Simulation summary

Calculations on C adatom overlayer on Co/Si-terminated CoSi(100) (simulation cell of 1.17 nm² in the surface plane) with rev-vdW-DF2 (remark: the surface itself rearranges) yield an electron work function at a surface coverage of 0.9 nm⁻² of 4.81 eV, a Δq_Bader per adsorbate (mean, negative for electron gain) at 0.9 nm⁻² of -1.89 e, an electron work function at a surface coverage of 3.4 nm⁻² of 4.78 eV, a Δq_Bader per adsorbate (mean, negative for electron gain) at 3.4 nm⁻² of -1.85 e, an electron work function at a surface coverage of 5.1 nm⁻² of 4.93 eV and a Δq_Bader per adsorbate (mean, negative for electron gain) at 5.1 nm⁻² of -1.56 e.

Calculations on the reaction 3 Mo(C6H6)2(g) + 1/2 Si2H6(g) → Mo3Si(s) + 6 C6H6(g) + 3/2 H2(g) with r2SCAN+rVV10//rev-vdW-DF2 (remark: this method missed its lab check, putting depositions too far uphill) yield a ZPE-uncorrected reaction energy (electronic energies only) of -6.05 eV, a ΔG_rxn (200 °C, each gas at 1 bar) of -8.85 eV, a ΔG_rxn (300 °C, each gas at 1 bar) of -9.42 eV and a ΔG_rxn (400 °C, each gas at 1 bar) of -9.99 eV.

Calculations on the reaction B-O + HCl → B-Cl + H-O of one molecule with one B-O bond in B- and P-doped silica glass with B:P:Si = 3:2:14 (simulated as Si28B6P4O75) (molecule still unreacted next to one typical bond of 1.35 Å, first shell of 3 O around the attacked B and 1 B + 1 Si around the departing O, whose bond angle is 142°) with r2SCAN+rVV10 (remark: the glass is a bond-switching model) yield a distance of the departing oxygen atom from the attacked boron atom of 1.36 Å, a d(B–Cl) between the attacked atom and the Cl from the molecule of 4.46 Å, a distance between the Cl of the molecule and the transferred H of 1.29 Å and a r(leaving O···transferred H) of 2.60 Å.

Calculations on cerium substituting for zinc in IGZO (R3m) (dopant-favourable growth limit, (Δμ_Ce, Δμ_Zn) = (-5.03, -0.21) eV with respect to the elements) with r2SCAN with HSE06 band edges (remark: not checked against measurements) yield a formation energy E_f of the defect with charge +2 for a Fermi level at the top of the valence band of -3.64 eV.